DFT results

Li7 Mo12 S16 in #1
functional: r2SCAN
formation energy: -1.05 eV per atom

N2 O1 Si2 in #36
functional: G₀W₀@r²SCAN
calculated excess of the least direct gap over the band gap by G0W0, before the exciton: 0.00 eV

Ag15 Al16 Na1 Se24 Te8 (112) in #1
functional: r2SCAN
surface energy: 0.38 J/m²

Sc2MgGe2 in P4/mbm
functional: r2SCAN
bulk modulus: 86 GPa

Sc2Co12Ge7 in P-6
functional: r2SCAN
volume: 13.0 Å³ per atom

Al2 Ge1 Mg1 N4 (102) in #121
functional: r2SCAN
surface energy: 2.26 J/m²

Sb4Te3 in R-3m
functional: r²SCAN+rVV10
density: 6.39 g/cm³
energy above competing phases: 6 meV/atom
cohesive energy: 2.73 eV/atom
states at Fermi level: 0.03 per eV per atom

Hf4SnN3 in P63/mmc, (10-11) surface
functional: r2SCAN
surface energy: 1.78 J/m²